formula & space group & case & theory & remark & result & measured \\
\hline
CClN & R3m & - & HSE06+D3 & - & density 1.596 g/cm3; mean nearest-neighbour (NN) spacing 1.306 Å; a-axis lattice constant 6.263 Å; c lattice constant 5.646 Å; average distance from the Cl site to the atoms in its nearest-neighbour shell 1.605 Å & - \\
Nb4Ag & I4/m & - & r²SCAN+SOC & - & enthalpy of formation 0.18 eV per atom & - \\
IrPtSr$_{2}$ & R3m & - & PET-OMat-S (machine-learned potential) & - & wavenumber of the lowest-lying optical phonon at the Brillouin zone centre (negative if imaginary) 77.91 cm⁻¹ & - \\
yuanjiangite (AuSn) & - & - & optB88-vdW & - & near-Fermi-level density of states (DOS, window half-width ≈ 0.2 eV) 0.345 states/eV per atom; average Fermi velocity 11.21 10⁵ m/s; Voigt–Reuss–Hill shear modulus 18.49 GPa; isotropic Young's modulus in the Voigt–Reuss–Hill (VRH) scheme 50.75 GPa; c$_{11}$ 82.94 GPa; c$_{12}$ 57.15 GPa & Young's modulus = 71 GPa (δ, polycrystal, resonance) \\
CoP$_{2}$Rh$_{4}$Sr & Immm & - & r2SCAN & - & enthalpy of formation -0.68 eV per atom & - \\
CoNi$_{10}$Rh & I4/mmm & - & PBEsol+DMFT & - & largest long-lived d-shell local moment in the paramagnetic state 1.132 μB; maximum instantaneous local moment of a d shell 1.730 μB; ratio of the quasiparticle effective mass to the band mass 2.245 & - \\
Mg$_{4}$O$_{9}$Ta$_{2}$ & P$\bar{3}$ & - & PBEsol & - & harmonic average of the effective mass of holes over crystal directions 1.302 mₑ; energy measured from that of the P$\bar{3}$c1 ordering with an unlike-pair fraction of 50% 191.2 meV/atom & - \\
CrO$_{6}$Re & P4/mmm & constrained to the CrMoO$_{6}$ lattice & LAK & - & near-Fermi-level density of states (DOS, window half-width ≈ 0.2 eV) 0.309 states/eV per atom & - \\
In$_{2}$RuZr$_{6}$ & P$\bar{6}$2m & - & SCAN & doubtful: it includes the strain energy of another functional's geometry & enthalpy of formation -0.43 eV per atom & - \\
ordered PtNiGe$_{1.5}$Si$_{0.5}$ & Pm & - & PBEsol & - & near-Fermi-level density of states (DOS, window half-width ≈ 0.2 eV) 0.349 states/eV per atom & - \\
C3H3BrN2O3 & P21/m & -0.5% biaxial strain in the (001) plane & rVV10 & - & conduction-band effective mass 4.06 mₑ & - \\
Ca$_{2}$CN$_{2}$H$_{2}$ & P$\bar{3}$m1 & - & PBEsol & - & bulk modulus 60 GPa & - \\
FeGeReRh & F$\bar{4}$3m & - & HSE06 & doubtful: the cell is unstable against strain in DFT & bulk modulus 218 GPa & - \\
C2H8IN & C2/m & - & ωB97X & - & theoretical minimum vertical band gap 10.08 eV & - \\
C$_{4}$H$_{12}$F$_{2}$CuN$_{20}$ & P4nc & - & LDA & - & theoretical E$_{g}$ 0.67 eV & - \\
ZrTiO4 & I41md & at 3 GPa & PBEsol & - & a-axis lattice constant 6.646 Å; c lattice constant 6.178 Å; density 4.944 g/cm3; mean nearest-neighbour (NN) spacing 1.958 Å; minimum distance from Zr to its nearest neighbors 2.050 Å; maximum distance from Zr to its first-shell neighbors 2.091 Å & ZrTiO4 (orthorhombic, Pbcn) at ambient pressure: density = 5.15 g/cm³ (theoretical density from unit cell) \\
LiSnYb & P$\bar{6}$m2 & - & r²SCAN-L & doubtful: it includes the strain energy of another functional's geometry & enthalpy of formation -0.64 eV per atom & - \\
AgCNO & Cmcm & - & rVV10 & - & theoretical minimum vertical band gap 2.087 eV & - \\
Au$_{4}$B & R$\bar{3}$m & - & PET-OMAD-S (machine-learned potential) & - & Voigt–Reuss–Hill shear modulus 23.71 GPa; isotropic Young's modulus in the Voigt–Reuss–Hill (VRH) scheme 67.57 GPa; c$_{11}$ 176.1 GPa; c$_{12}$ 144.4 GPa; c$_{13}$ 120.2 GPa; c$_{33}$ 235.0 GPa & - \\
Chevrel-phase AgMo$_{6}$Se$_{8}$ & - & - & PET-OMat-S (machine-learned potential) & - & enthalpy of formation -0.48 eV per atom & - \\
Na2Nb2SeS5 & Cm & on the lattice of Ag2Nb2SeS5 & r2SCAN & - & near-Fermi-level density of states (DOS, window half-width ≈ 0.2 eV) 0.156 states/eV per atom & - \\
InMn$_{2}$O$_{6}$Ta & R3 & - & HSE06 & - & theoretical minimum vertical band gap 3.774 eV & - \\
Hf2AlO & P63/mmc & - & MACE-MPA-0 (machine-learned potential) & - & volume 15.6 Å3/atom & - \\
Al$_{2}$MnNi & P4/mmm & - & r2SCAN & - & volume 12.7 Å3/atom & - \\